Relaxed structures from a DFT study of an O vacancy near the interface of Al2SiO5 on GaN(0001)

They can include metastable forms and reference structures, such as a clean host or a free molecule. Learned potentials proposed many of the starting structures, and made any amorphous part.

A periodic cell (Al30Ga75H4N75O75Si15, charge +1, net moment 1 μB), relaxed in r2SCAN:
274
Lattice="11.4785 0 0 -0.4415 11.47 0 0.5053 -0.5656 23.5528" pbc="T T T"
N 3.582 0.932 0.015
N 10.276 7.837 0.04
N 7.232 8.6 0.048
N 0.985 10.128 0.044
N 0.458 1.682 0.074
N 2.685 3.974 0.052
N 8.06 5.547 0.058
N 9.379 10.873 0.08
Ga 8.463 0.713 0.544
Ga 5.375 1.503 0.487
Ga 3.613 7.533 0.527
Ga 7.557 3.746 0.579
Ga 4.494 4.522 0.559
Ga 1.395 5.304 0.593
Ga 9.859 6.006 0.598
Ga 6.68 6.822 0.622
Ga 0.575 8.323 0.648
Ga 5.84 9.819 0.576
Ga 2.803 10.564 0.596
Ga 2.241 2.207 0.679
Ga 10.696 3.023 0.678
Ga 8.937 9.076 0.719
Ga -0.334 11.384 0.717
N 8.458 0.691 2.501
N 5.383 1.455 2.464
N 7.577 3.745 2.527
N 4.494 4.498 2.527
N 1.403 5.295 2.55
N 3.597 7.56 2.521
N 5.831 9.883 2.527
N 2.279 2.2 2.602
N 10.674 2.992 2.607
N 9.807 6.038 2.555
N 6.704 6.809 2.574
N 0.543 8.332 2.58
N 8.933 9.101 2.631
N 2.741 10.624 2.551
N -0.362 11.384 2.633
Ga 6.695 0.192 3.17
Ga 3.629 0.932 3.19
Ga 0.515 1.707 3.247
Ga 8.893 2.475 3.191
Ga 5.809 3.235 3.17
Ga 2.732 4.006 3.183
Ga 11.128 4.779 3.222
Ga 8.029 5.532 3.189
Ga 4.927 6.286 3.166
Ga 1.863 7.058 3.221
Ga 10.256 7.815 3.227
Ga 7.141 8.593 3.201
Ga 4.06 9.34 3.172
Ga 0.986 10.115 3.231
Ga 9.337 10.896 3.231
N 6.695 0.19 5.123
N 3.61 0.94 5.148
N 8.897 2.472 5.144
N 5.807 3.238 5.126
N 2.72 3.997 5.142
N 8.025 5.53 5.144
N 4.923 6.283 5.124
N 7.132 8.596 5.149
N 4.049 9.353 5.133
N 0.511 1.705 5.187
N 11.121 4.768 5.166
N 1.84 7.058 5.165
N 10.239 7.831 5.17
N 0.961 10.123 5.177
N 9.333 10.895 5.172
Ga 11.544 -0.08 5.814
Ga 8.451 0.696 5.801
Ga 5.373 1.46 5.776
Ga 2.283 2.218 5.799
Ga 10.663 2.985 5.795
Ga 7.568 3.746 5.779
Ga 4.48 4.509 5.787
Ga 1.411 5.271 5.804
Ga 9.793 6.043 5.784
Ga 6.68 6.806 5.765
Ga 3.616 7.564 5.774
Ga 0.527 8.338 5.814
Ga 8.897 9.101 5.795
Ga 5.809 9.875 5.777
Ga 2.73 10.625 5.805
N 5.364 1.467 7.721
N 7.564 3.747 7.738
N 4.461 4.5 7.749
N 9.799 6.047 7.728
N 6.667 6.809 7.715
N 3.611 7.556 7.711
N 8.892 9.101 7.748
N 5.804 9.883 7.727
N 11.519 -0.078 7.771
N 8.45 0.698 7.755
N 2.26 2.207 7.763
N 10.664 2.987 7.75
N 1.41 5.267 7.756
N 0.526 8.349 7.766
N 2.713 10.626 7.773
Ga 8.015 5.556 8.31
Ga 6.675 0.199 8.376
Ga 3.616 0.954 8.371
Ga 0.489 1.699 8.398
Ga 8.902 2.483 8.376
Ga 5.788 3.241 8.389
Ga 2.708 3.98 8.427
Ga 11.12 4.772 8.369
Ga 4.908 6.284 8.396
Ga 1.862 7.06 8.377
Ga 10.23 7.835 8.37
Ga 7.115 8.591 8.368
Ga 4.052 9.319 8.368
Ga 0.929 10.141 8.415
Ga 9.31 10.879 8.413
N 8.033 5.587 10.24
N 6.663 0.225 10.32
N 3.625 0.954 10.325
N 5.789 3.248 10.349
N 11.132 4.778 10.332
N 4.892 6.264 10.346
N 1.866 7.056 10.308
N 10.244 7.839 10.318
N 7.092 8.587 10.311
N 4.051 9.285 10.303
N 0.456 1.689 10.376
N 8.913 2.508 10.35
N 2.678 3.934 10.424
N 0.893 10.177 10.409
N 9.262 10.878 10.385
Ga 7.567 3.835 10.818
Ga 2.752 10.588 10.845
Ga 9.791 6.064 10.869
Ga 6.657 6.799 10.906
Ga 0.54 8.33 10.91
Ga 5.784 9.886 10.925
Ga 8.408 0.725 10.959
Ga 5.355 1.464 11.033
Ga 2.247 2.107 10.967
Ga 10.673 3.022 10.966
Ga 4.462 4.506 11.041
Ga 1.421 5.305 10.961
Ga 8.852 9.052 11.01
Ga 11.421 -0.062 11.067
Ga 3.605 7.545 11.101
H 8.901 8.867 12.528
O 3.171 10.66 12.592
O 7.634 3.947 12.679
O 9.788 5.739 12.735
O 6.809 6.504 12.709
O 0.906 8.219 12.705
O 5.861 10.221 12.693
O 1.91 1.246 12.775
O 4.17 4.357 12.831
O 8.316 1.099 12.852
O 5.623 1.74 12.906
O 11.132 3.183 12.898
O 1.221 5.509 12.861
O 3.57 7.265 12.907
O 10.843 0.324 12.965
Al 7.247 2.401 13.336
Al 11.175 4.892 13.455
Al 8.175 5.544 13.539
Si 2.693 -0.033 13.604
Al 0.353 1.685 13.599
Al 2.208 6.706 13.804
Al 9.341 0.178 13.993
Si 0.493 8.903 14.104
Si 6.238 10.036 14.201
O 7.924 10.135 14.247
O 1.125 10.402 14.17
Al 6.235 7.043 14.336
Si 4.29 4.646 14.386
O 10.426 8.847 14.41
Al 5.042 1.494 14.611
O 8.034 7.089 14.68
O 3.546 0.613 14.784
O 5.795 8.637 14.835
O 8.683 4.521 14.918
O 5.563 5.514 14.859
Al 8.794 8.654 14.908
O 6.792 2.396 15.009
O 4.156 3.142 15.114
O 2.997 5.487 15.067
O 1.177 7.676 15.053
O 6.124 -0.207 15.191
O 0.769 1.733 15.242
O 11.196 5.322 15.217
O 9.497 0.945 15.517
Si 9.781 4.833 15.993
Al 0.14 6.84 16.416
Al 1.093 0.701 16.54
O 8.862 9.246 16.503
Si 6.624 2.566 16.587
O 0.31 10.514 16.614
O 5.219 1.654 16.727
Al 3.457 2.556 16.782
O 10.173 3.433 16.766
O 1.893 3.581 16.915
Al 2.9 5.197 16.927
O 9.737 6.196 16.92
Al 6.158 -0.043 16.967
Al 9.514 1.487 17.144
O 6.765 3.958 17.279
O 1.534 6.243 17.343
O 2.664 0.996 17.371
O 7.521 1.394 17.424
Al 0.322 3.249 17.567
O 11.349 8.106 17.593
O 4.099 3.995 17.715
O 3.915 6.731 17.658
O 6.762 6.836 17.73
O 11.372 1.439 17.847
O 6.742 10.136 17.801
Si 0.452 9.545 17.869
Si 8.355 9.71 17.904
O 2.123 9.315 18.123
Al 8.487 6.746 18.225
O 4.511 10.963 18.206
O 9.438 -0.215 18.294
Al 2.376 7.49 18.375
Al 3.22 -0.352 18.499
Si 5.351 6.966 18.488
Al 5.62 4.156 18.617
O 8.553 8.436 18.883
O 9.155 2.5 18.991
O 11.362 4.077 19.042
Al 10.864 0.243 19.243
O 8.852 5.253 19.18
O 5.026 8.371 19.238
O 11.402 10.327 19.169
Al 5.617 10.043 19.259
Al 7.562 1.73 19.415
Si 9.793 4.01 19.482
O 5.397 5.658 19.526
O 6.204 2.808 19.587
O 7.168 0.09 20.024
O 2.078 7.032 19.982
O 10.679 0.957 20.906
O 10.12 3.709 21.116
O 5.39 10.029 21.096
O 7.774 2.111 21.247
O 2.333 4.745 21.234
O 1.427 2.578 21.285
O 9.373 7.247 21.295
O 6.341 7.523 21.348
O 2.927 9.099 21.345
O 1.693 -0.371 21.36
O 4.632 2.67 21.38
O 6.69 4.523 21.447
O 0.288 6.021 21.41
Si 2.397 6.378 21.422
O 0.221 8.639 21.437
O 8.069 9.825 21.36
Si 6.26 2.98 21.505
Al 0.46 4.226 21.503
Al 5.646 5.91 21.497
O 4.032 6.717 21.468
Si 6.797 10.778 21.528
Al 4.593 8.467 21.556
Al 9.485 2.13 21.677
Al 7.934 8.109 21.708
Al 0.834 1.021 21.78
Al 3.058 3.232 21.757
Si 10.866 7.301 21.834
Si 1.499 9.59 21.825
H 4.03 0.355 22.547
H 8.511 4.995 22.59
H 9.879 10.236 22.614
N 7.197 -0.326 23.265
N 2.298 6.526 23.33
N 6.328 2.694 23.375
N 9.462 1.934 23.504
N 11.662 4.168 23.456
N 5.459 5.722 23.505
N 4.618 8.746 23.498

A periodic cell (Al30Ga75H4N75O75Si15, charge +2), relaxed in r2SCAN:
274
Lattice="11.4785 0 0 -0.4415 11.47 0 0.5053 -0.5656 23.5528" pbc="T T T"
N 3.571 0.931 0.018
N 10.264 7.844 0.034
N 7.218 8.614 0.043
N 0.968 10.138 0.024
N 0.457 1.671 0.065
N 2.685 3.97 0.058
N 8.055 5.55 0.058
N 9.36 10.875 0.071
Ga 8.439 0.708 0.542
Ga 5.362 1.504 0.496
Ga 3.611 7.532 0.549
Ga 7.55 3.75 0.587
Ga 4.492 4.525 0.569
Ga 1.388 5.294 0.602
Ga 9.857 6.006 0.597
Ga 6.681 6.829 0.628
Ga 0.562 8.329 0.644
Ga 5.824 9.826 0.582
Ga 2.785 10.567 0.602
Ga 2.235 2.204 0.689
Ga 10.69 3.013 0.68
Ga 8.925 9.078 0.72
Ga -0.353 11.382 0.722
N 8.445 0.688 2.497
N 5.375 1.455 2.466
N 7.57 3.746 2.53
N 4.49 4.499 2.531
N 3.592 7.559 2.528
N 5.821 9.885 2.529
N 2.271 2.199 2.607
N 10.668 2.986 2.606
N 1.399 5.293 2.553
N 9.803 6.037 2.553
N 6.7 6.811 2.575
N 0.537 8.333 2.573
N 8.925 9.101 2.63
N 2.73 10.623 2.552
N -0.372 11.382 2.632
Ga 6.685 0.192 3.176
Ga 3.621 0.932 3.196
Ga 8.886 2.472 3.191
Ga 5.804 3.234 3.177
Ga 2.727 4.005 3.19
Ga 11.121 4.775 3.223
Ga 8.025 5.533 3.192
Ga 4.925 6.285 3.174
Ga 1.854 7.057 3.223
Ga 10.249 7.815 3.225
Ga 7.134 8.595 3.205
Ga 4.051 9.342 3.178
Ga 0.976 10.114 3.234
Ga 9.326 10.895 3.233
Ga 0.508 1.704 3.253
N 6.689 0.188 5.128
N 8.893 2.47 5.145
N 5.803 3.235 5.13
N 2.717 3.994 5.147
N 8.02 5.529 5.145
N 4.92 6.282 5.128
N 4.044 9.353 5.135
N 3.605 0.938 5.151
N 0.507 1.703 5.191
N 11.117 4.764 5.165
N 1.836 7.056 5.165
N 10.234 7.829 5.168
N 7.127 8.596 5.15
N 0.955 10.122 5.178
N 9.328 10.895 5.172
Ga 11.538 -0.081 5.816
Ga 8.446 0.695 5.803
Ga 5.367 1.458 5.782
Ga 2.279 2.215 5.803
Ga 10.659 2.982 5.797
Ga 7.565 3.744 5.781
Ga 4.478 4.507 5.791
Ga 1.407 5.268 5.803
Ga 9.789 6.04 5.781
Ga 6.678 6.806 5.769
Ga 3.613 7.563 5.775
Ga 0.522 8.336 5.812
Ga 8.891 9.101 5.793
Ga 5.805 9.873 5.782
Ga 2.726 10.623 5.806
N 5.36 1.464 7.728
N 7.562 3.744 7.742
N 9.796 6.041 7.724
N 6.667 6.809 7.719
N 3.612 7.555 7.713
N 8.888 9.1 7.746
N 5.803 9.88 7.734
N 11.516 -0.079 7.773
N 8.448 0.697 7.758
N 2.26 2.202 7.771
N 10.664 2.983 7.755
N 4.462 4.497 7.754
N 1.408 5.262 7.756
N 0.524 8.346 7.764
N 2.712 10.623 7.773
Ga 8.013 5.553 8.311
Ga 6.673 0.196 8.377
Ga 3.613 0.946 8.377
Ga 0.489 1.696 8.401
Ga 8.9 2.481 8.377
Ga 5.788 3.237 8.391
Ga 2.708 3.977 8.425
Ga 11.118 4.77 8.366
Ga 4.909 6.282 8.396
Ga 1.862 7.056 8.367
Ga 10.224 7.831 8.357
Ga 7.116 8.588 8.373
Ga 4.049 9.318 8.369
Ga 0.929 10.141 8.407
Ga 9.307 10.875 8.411
N 8.032 5.585 10.244
N 6.664 0.222 10.324
N 3.623 0.941 10.341
N 11.133 4.776 10.334
N 4.896 6.26 10.349
N 1.869 7.053 10.3
N 10.237 7.832 10.3
N 7.098 8.585 10.323
N 4.05 9.287 10.308
N 0.461 1.686 10.392
N 8.914 2.506 10.354
N 5.791 3.24 10.357
N 2.681 3.931 10.427
N 0.893 10.178 10.399
N 9.26 10.875 10.389
Ga 7.57 3.833 10.819
Ga 1.423 5.304 10.948
Ga 9.79 6.063 10.863
Ga 6.659 6.796 10.912
Ga 0.532 8.328 10.868
Ga 5.786 9.883 10.921
Ga 2.747 10.579 10.862
Ga 8.409 0.724 10.955
Ga 5.352 1.457 11.028
Ga 2.253 2.105 10.968
Ga 10.674 3.021 10.963
Ga 4.465 4.502 11.037
Ga 8.862 9.045 11.013
Ga 11.42 -0.07 11.057
Ga 3.607 7.543 11.09
H 8.97 8.855 12.533
O 3.124 10.613 12.627
O 7.623 3.948 12.686
O 9.789 5.739 12.736
O 6.818 6.511 12.722
O 0.853 8.23 12.661
O 5.829 10.221 12.694
O 1.932 1.234 12.826
O 4.181 4.345 12.835
O 8.302 1.105 12.855
O 5.593 1.718 12.919
O 11.138 3.184 12.903
O 1.235 5.503 12.856
O 3.584 7.265 12.899
O 10.841 0.324 12.974
Al 7.218 2.399 13.322
Al 11.181 4.897 13.443
Al 8.179 5.542 13.542
Si 2.662 -0.072 13.644
Al 0.354 1.685 13.591
Al 2.254 6.66 13.796
Al 9.335 0.197 13.991
Si 0.495 8.857 14.079
Si 6.25 10.032 14.186
O 7.936 10.132 14.209
O 1.071 10.377 14.216
Al 6.24 7.04 14.346
Si 4.309 4.621 14.386
O 10.463 8.739 14.522
Al 5.031 1.452 14.621
O 8.033 7.091 14.707
O 5.805 8.642 14.845
O 3.544 0.502 14.872
O 8.698 4.527 14.93
O 5.57 5.502 14.87
Al 8.792 8.657 14.924
O 6.792 2.399 15.001
O 1.253 7.657 15.009
O 4.151 3.11 15.114
O 3.011 5.46 15.069
O 6.146 -0.201 15.183
O 0.768 1.738 15.239
O 11.21 5.341 15.211
O 9.526 0.938 15.533
Si 9.797 4.855 15.996
Al 0.169 6.868 16.345
O 8.832 9.376 16.475
Al 1.145 0.863 16.607
Si 6.643 2.586 16.574
O 5.247 1.665 16.745
Al 3.523 2.624 16.819
O 10.197 3.453 16.777
O 1.039 10.626 16.797
O 1.902 3.605 16.945
Al 2.903 5.222 16.914
O 9.766 6.207 16.936
Al 6.22 -0.024 16.951
Al 9.511 1.529 17.145
O 6.794 3.973 17.27
O 7.542 1.406 17.405
O 1.533 6.286 17.351
O 11.311 8.246 17.374
O 2.731 1.131 17.452
Al 0.325 3.317 17.609
O 3.943 6.703 17.644
Al 2.734 10.866 17.597
O 4.133 4.049 17.71
O 6.787 6.848 17.712
O 6.725 10.157 17.836
O 11.398 1.452 17.862
Si 0.549 9.511 17.922
Si 8.347 9.738 17.912
O 4.418 10.87 18.022
Al 8.505 6.745 18.225
O 2.188 9.188 18.245
O 9.42 -0.185 18.325
Al 2.465 7.4 18.449
Si 5.384 6.965 18.474
Al 5.66 4.181 18.617
O 8.594 8.442 18.84
O 9.16 2.502 18.981
O 11.356 4.099 19.088
O 11.379 10.348 19.095
O 8.841 5.253 19.188
O 4.996 8.367 19.189
Al 5.518 10.051 19.229
Al 10.839 0.26 19.268
Al 7.555 1.738 19.416
Si 9.779 4.014 19.51
O 5.432 5.677 19.523
O 6.207 2.821 19.573
O 7.041 0.119 19.992
O 2.05 6.974 20.02
O 10.68 0.947 20.921
O 10.097 3.691 21.132
O 5.318 10.032 21.068
O 7.769 2.091 21.241
O 1.719 -0.372 21.28
O 1.433 2.564 21.27
O 2.317 4.736 21.267
O 9.349 7.291 21.283
O 6.321 7.545 21.341
O 2.904 9.057 21.34
O 8.006 9.854 21.3
O 4.626 2.648 21.369
O 6.682 4.515 21.446
O 0.223 6.003 21.412
O 0.203 8.646 21.411
Si 6.251 2.973 21.518
Al 0.448 4.223 21.513
Al 5.659 5.916 21.514
Si 2.414 6.362 21.468
O 4.039 6.703 21.466
Si 6.726 10.793 21.501
Al 4.575 8.462 21.587
Al 9.475 2.115 21.699
Al 7.911 8.143 21.709
Al 0.852 1.007 21.778
Al 3.056 3.222 21.768
Si 10.843 7.305 21.828
Si 1.488 9.589 21.808
H 4.023 0.359 22.551
H 8.506 4.996 22.59
H 9.867 10.239 22.605
N 7.164 -0.327 23.244
N 2.292 6.524 23.337
N 6.322 2.694 23.374
N 9.449 1.928 23.516
N 11.658 4.158 23.459
N 5.459 5.727 23.508
N 4.601 8.747 23.506

A periodic cell (Al30Ga75H4N75O75Si15), relaxed in r2SCAN:
274
Lattice="11.4785 0 0 -0.4415 11.47 0 0.5053 -0.5656 23.5528" pbc="T T T"
N 10.273 7.808 0.047
N 0.99 10.078 0.034
N 0.458 1.622 0.055
N 8.087 5.512 0.096
N 7.226 8.552 0.063
N 9.377 10.828 0.078
Ga 5.389 1.477 0.439
Ga 8.475 0.677 0.536
Ga 4.476 4.47 0.498
Ga 3.632 7.48 0.516
Ga 2.238 2.146 0.643
Ga 7.578 3.709 0.565
Ga 1.424 5.22 0.554
Ga 9.879 5.974 0.604
Ga 6.689 6.774 0.63
Ga 0.576 8.277 0.642
Ga 5.842 9.777 0.579
Ga 2.811 10.512 0.575
Ga 10.712 2.971 0.673
Ga 8.931 9.036 0.716
Ga -0.331 11.331 0.701
N 5.388 1.43 2.431
N 8.464 0.66 2.498
N 7.58 3.708 2.52
N 4.495 4.456 2.499
N 1.421 5.248 2.527
N 3.604 7.524 2.519
N 5.834 9.853 2.534
N 2.746 10.589 2.54
N 2.281 2.158 2.58
N 10.681 2.952 2.607
N 9.819 6.007 2.568
N 6.709 6.776 2.589
N 0.548 8.295 2.58
N 8.934 9.069 2.635
N -0.359 11.345 2.625
Ga 4.928 6.242 3.149
Ga 6.696 0.167 3.154
Ga 3.635 0.9 3.166
Ga 0.522 1.667 3.235
Ga 8.899 2.442 3.184
Ga 5.809 3.205 3.151
Ga 2.741 3.962 3.164
Ga 11.142 4.742 3.207
Ga 8.037 5.499 3.182
Ga 1.869 7.015 3.202
Ga 10.26 7.786 3.225
Ga 7.143 8.562 3.201
Ga 4.062 9.306 3.163
Ga 0.991 10.081 3.22
Ga 9.34 10.864 3.226
N 6.695 0.171 5.116
N 3.613 0.916 5.134
N 8.899 2.449 5.142
N 5.809 3.215 5.115
N 2.722 3.969 5.132
N 8.027 5.505 5.144
N 4.922 6.257 5.118
N 4.048 9.331 5.13
N 0.514 1.678 5.181
N 11.127 4.742 5.158
N 1.841 7.031 5.156
N 10.239 7.81 5.174
N 7.132 8.576 5.152
N 0.963 10.1 5.173
N 9.334 10.874 5.172
Ga 11.545 -0.104 5.812
Ga 8.45 0.674 5.798
Ga 5.373 1.439 5.768
Ga 2.285 2.193 5.789
Ga 10.667 2.961 5.787
Ga 7.569 3.722 5.772
Ga 4.481 4.484 5.777
Ga 1.415 5.246 5.794
Ga 9.797 6.019 5.775
Ga 6.68 6.784 5.756
Ga 3.616 7.541 5.764
Ga 0.53 8.316 5.807
Ga 8.897 9.082 5.794
Ga 5.808 9.856 5.772
Ga 2.731 10.605 5.799
N 5.361 1.455 7.716
N 10.663 2.973 7.745
N 7.561 3.733 7.735
N 4.46 4.487 7.744
N 9.799 6.033 7.723
N 6.665 6.8 7.709
N 3.607 7.549 7.707
N 5.8 9.875 7.726
N 11.517 -0.091 7.773
N 8.447 0.686 7.757
N 2.257 2.195 7.757
N 1.408 5.255 7.75
N 0.525 8.34 7.762
N 8.889 9.092 7.75
N 2.71 10.618 7.771
Ga 8.012 5.545 8.302
Ga 6.67 0.19 8.381
Ga 3.612 0.946 8.372
Ga 0.487 1.688 8.4
Ga 8.902 2.473 8.377
Ga 5.786 3.227 8.387
Ga 2.705 3.968 8.421
Ga 11.119 4.757 8.366
Ga 4.905 6.275 8.384
Ga 1.857 7.05 8.371
Ga 10.228 7.824 8.364
Ga 7.11 8.584 8.367
Ga 4.047 9.313 8.37
Ga 0.928 10.132 8.421
Ga 9.308 10.869 8.42
N 8.026 5.585 10.232
N 6.655 0.227 10.328
N 3.618 0.96 10.324
N 5.785 3.242 10.349
N 11.128 4.771 10.33
N 4.886 6.267 10.332
N 1.856 7.057 10.302
N 10.237 7.836 10.31
N 7.082 8.592 10.313
N 4.043 9.294 10.309
N 0.45 1.688 10.379
N 8.912 2.508 10.352
N 2.672 3.934 10.417
N 0.889 10.178 10.422
N 9.257 10.879 10.396
Ga 7.563 3.833 10.818
Ga 9.785 6.06 10.86
Ga 6.65 6.8 10.899
Ga 0.531 8.329 10.917
Ga 5.777 9.89 10.944
Ga 2.748 10.597 10.864
Ga 8.4 0.73 10.969
Ga 2.239 2.111 10.977
Ga 10.672 3.019 10.984
Ga 4.458 4.509 11.024
Ga 1.417 5.305 10.96
Ga 8.847 9.048 11.012
Ga 11.415 -0.055 11.089
Ga 5.345 1.462 11.053
Ga 3.596 7.546 11.089
H 8.898 8.849 12.527
O 3.199 10.754 12.6
O 7.618 3.962 12.676
O 9.778 5.742 12.721
O 6.798 6.523 12.701
O 0.855 8.206 12.717
O 5.825 10.252 12.71
O 1.9 1.297 12.791
O 4.168 4.415 12.811
O 8.3 1.127 12.853
O 5.607 1.758 12.93
O 11.128 3.192 12.922
O 1.215 5.518 12.852
O 3.538 7.309 12.893
O 10.831 0.361 12.976
Al 7.233 2.424 13.356
Al 11.169 4.911 13.457
Al 8.165 5.566 13.532
Si 2.683 0.014 13.616
Al 0.349 1.701 13.656
Al 2.169 6.757 13.789
Al 9.325 0.205 14.001
Si 0.464 8.935 14.113
O 1.106 10.425 14.084
Si 6.213 10.071 14.222
O 7.898 10.17 14.214
Al 6.244 7.075 14.337
Si 4.282 4.708 14.365
O 10.396 8.939 14.418
Al 5.026 1.512 14.644
O 8.039 7.122 14.654
O 3.503 0.659 14.826
O 5.786 8.659 14.836
O 8.652 4.552 14.916
O 5.568 5.547 14.85
Al 8.769 8.697 14.909
O 6.79 2.426 15.031
O 2.999 5.557 15.044
O 1.147 7.707 15.047
O 4.145 3.2 15.078
O 6.084 -0.194 15.238
O 11.175 5.357 15.2
O 0.805 1.708 15.296
O 9.464 0.979 15.518
Si 9.77 4.858 15.978
Al 0.109 6.907 16.448
O 8.696 9.305 16.486
Al 1.204 0.71 16.627
Si 6.606 2.574 16.61
O 0.543 10.519 16.586
O 5.176 1.698 16.698
Al 3.404 2.681 16.705
O 10.166 3.436 16.704
O 1.857 3.692 16.791
Al 2.868 5.269 16.905
O 9.713 6.212 16.907
Al 6.07 -0.003 17.04
Al 9.52 1.509 17.153
O 6.714 3.94 17.355
O 1.493 6.279 17.36
O 2.671 1.254 17.536
O 7.462 1.389 17.457
Al 0.322 3.255 17.483
O 11.201 8.23 17.488
O 4.05 4.027 17.72
O 3.92 6.692 17.678
O 6.759 6.856 17.712
O 11.364 1.437 17.826
Si 0.59 9.53 17.854
Si 8.271 9.727 17.924
O 6.636 10.157 17.864
Al 8.483 6.756 18.227
O 2.118 9.091 18.158
O 9.402 -0.216 18.303
O 4.913 -0.252 18.419
Al 2.394 7.428 18.448
Si 5.36 6.956 18.492
Al 5.54 4.123 18.674
O 9.15 2.507 18.929
O 8.513 8.448 18.881
O 11.365 4.074 18.956
Al 3.571 0.81 19.087
O 0.007 10.378 19.11
Al 10.869 0.212 19.212
O 8.882 5.256 19.153
O 4.998 8.353 19.255
Al 5.494 10.056 19.298
Al 7.585 1.723 19.447
Si 9.82 4.01 19.448
O 5.436 5.652 19.525
O 6.185 2.786 19.689
O 2.055 6.942 20.035
O 7.196 0.111 20.107
O 10.695 0.909 20.888
O 10.17 3.674 21.071
O 5.38 10.002 21.124
O 7.867 2.193 21.224
O 1.728 -0.425 21.348
O 1.391 2.561 21.29
O 2.257 4.71 21.27
O 9.348 7.236 21.299
O 4.802 3.734 21.397
O 7.066 4.676 21.441
O 11.679 5.963 21.427
O 6.297 7.448 21.37
O 0.212 8.599 21.433
O 2.943 9.021 21.368
O 8.052 9.756 21.384
Si 6.434 3.196 21.475
Al 0.458 4.195 21.532
Al 5.628 5.75 21.489
Si 2.424 6.323 21.459
O 4.042 6.642 21.494
Al 4.622 8.385 21.547
Si 6.804 10.733 21.542
Al 3.117 3.21 21.602
Al 0.866 0.977 21.747
Al 9.552 2.111 21.668
Al 7.888 8.04 21.714
Si 10.84 7.266 21.831
Si 1.509 9.527 21.804
H 4.015 0.281 22.517
H 8.487 4.97 22.625
H 9.871 10.185 22.612
N 7.21 -0.364 23.276
N 6.343 2.678 23.296
N 2.303 6.47 23.347
N 4.102 0.316 23.539
N 9.479 1.895 23.499
N 3.203 3.3 23.524
N 11.665 4.121 23.48
N 5.483 5.668 23.522
N 4.628 8.696 23.504
